DFT-HSE06 gives C5H2Cl3N [P21/c] a calculated band-gap energy of 4.33 eV.

DFT-r2SCAN gives MnTi10Sb5 [I422] a ⟨q_Bader⟩(Ti) of 0.96 e, a ⟨q_Bader⟩(Mn) of -1.02 e and a ⟨q_Bader⟩(Sb) of -1.71 e.

DFT-r2SCAN gives Sr5In6 [P-6m2] a reflectivity for light of wavelength 450 nm of 49 %, a reflectivity for light of wavelength 550 nm of 57 %, a reflectivity for light of wavelength 633 nm of 58 % and a reflectivity for light of wavelength 650 nm of 58 %.

r2SCAN+rVV10 gives C26H32F2S2 [P-1] an occupation n_2p per C atom of 2.9, an occupied C 2p band centre relative to the VBM of -5.26 eV, an occupation n_1s per H atom of 0.7, an occupied H 1s band centre relative to the VBM of -5.65 eV, an occupation n_3p per S atom of 3.8 and an occupied S 3p band centre relative to the VBM of -3.77 eV.